Computed values

| compound | system | theory | remark | quadrupole coupling C_Q of ¹⁷O [MHz] | field-gradient asymmetry η |
|---|---|---|---|---|---|
| reduced-density amorphous InGaZnO4 (ρ = 5.53 g cm⁻³) | O atom (bonded to 2 In and 1 Ga; 2.95 Å from the defect) at interstitial H (charge +1; as a hydroxyl; nearest metals Zn at 2.3 Å, Ga at 2.5 Å, In at 2.6 Å, Zn at 2.8 Å and In at 2.9 Å) | r2SCAN | such values missed their lab check; a learned potential made the glass | 4.66 | 0.38 |